Computed values

We ran PBEsol on the (11-20) surface of TiCrSe2 (space group P-3m1, no. 164) (3.6 Å thick film) and found that its D(EF) is 0.773 states/eV per atom, its spin polarization near the Fermi level is -17.04 % and its largest on-site spin moment is 3.116 μ_B.

We ran LDA on the (110) surface of NaCl-type HfC (8.1 Å thick film) (remark: doubtful) and found that its D(EF) is 0.423 states/eV per atom.

When the (010) surface of RhCo (space group Amm2, no. 38) (5.5 Å thick film) is calculated with r2SCAN, the D(EF) is 1.008 states/eV per atom, the spin polarization near the Fermi level is -49.34 % and the largest on-site spin moment is 2.181 μ_B.

We ran PBE on the (111) surface of Rh (space group Fm-3m, no. 225) (8.7 Å thick film) and found that its D(EF) is 1.512 states/eV per atom.